DFT results

## am-HfO$_{2}$ with a surface OH concentration of 6.7 per nm², surface Hf atom (bonded to 6 O, and to I of the adsorbate; 3.1 Å below the adsorbate-free surface's top heavy atom) beside intact adsorbed HfI4, surface coverage 0.84 nm⁻²
r2SCAN ΔSCF on r2SCAN+rVV10 geometries results
remark: its lab check passed, but had no case like this; one small patch, and a learned potential made the glass; less sure for a transition metal in a compound
core-level Hf 4f7/2 binding-energy shift (relative to the substrate's own line): 0.40 eV
initial-state part of the Hf 4f7/2 shift (relative to the substrate's own line): 0.45 eV
final-state (screening) part of the Hf 4f7/2 shift (relative to the substrate's own line): -0.05 eV